Simulation summary

We ran r2SCAN meta-GGA on a Ga atom (bonded to 4 O at 1.82 to 1.86 Å) in amorphous InGaZnO4 of low density (5.24 g/cm³) (defect-free, quenched sample 4) (remark: such values missed their lab check; a learned potential made the glass) and found that its ⁷¹Ga NMR quadrupolar coupling parameter C_Q is 16.8 MHz and its electric field gradient asymmetry parameter is 0.65.
We ran transition-state theory on rev-vdW-DF2//r2SCAN+rVV10 on tricarbonyl(trimethylenemethane)ruthenium adsorbed on a full inhibitor layer of (3-aminopropyl)triethoxysilane (bound by APTES + H* → SiC7H18NO2* + C2H6O; 1.4 per nm²) on amorphous SiO2 with 4.1 OH per nm² (1.45 nm² cell, gas at 10 Pa) (remark: not checked against measurements; one patch of a glass that a learned potential made; the slab has a lower form; with estimated vibrations) and found that its base-10 logarithm of the equilibrium fractional coverage of the intact adsorbate at 250 °C, without reactions is -9.2.